Within PBE, AgAlTe$_2$ in I$\bar{4}$2d, No. 122 ((001)-plane biaxial strain: +1.6%, cell clamped out of plane) is found to have a min. optical phonon freq. at Γ (imag. as negative) of 33.65 1/cm. HfGeO4 in P-4m2 (on the lattice of HfSnO4) was studied in PBE, where its calculated min. direct gap equals 0.365 eV. Within r2SCAN, In2GaAs2Sb in Cm (-0.8% biaxial strain in the (100) plane) is found to have a longest center-to-vertex distance in the As coordination polyhedron of 2.649 angstrom and a lattice strain perpendicular to the (100) planes of 0.508 %. kalsilite (KAlSiO4) in P63 (-2% biaxial strain in the (11-20) plane) was studied in HSE06@PBE, where its calculated E$_g$ equals 6.34 eV. ordered HfS$_{0.5}$Se$_{1.5}$ in P3m1, No. 156 was studied in PBE+D3(BJ) (remark: doubtful: the gap is so narrow that the bands may be inverted), where its directionally averaged hole effective mass (harmonic mean) equals 0.263 mₑ. Within r2SCAN, LaIr$_3$Si$_2$ in P6/mmm, No. 191 ((0001) in-plane biaxial strain of -2%) (remark: doubtful) is found to have a DOS within ~0.2 eV of E$_F$ of 0.323 states/eV per atom. BaSr3Pb4 in Cm (-1% biaxial strain in the (001) plane) was studied in PBE, where its DOS within ~0.2 eV of E$_F$ equals 0.458 states/eV per atom, its total energy per atom referenced to zero strain equals 1.658 meV atom⁻¹ and its average in-plane normal stress (+ tensile, − compressive) equals -0.654 GPa. Within MS2, a sheet of Mo2S3Se (+1.2% biaxial strain in its plane) (remark: doubtful) is found to have an ionization energy of 6.08 eV.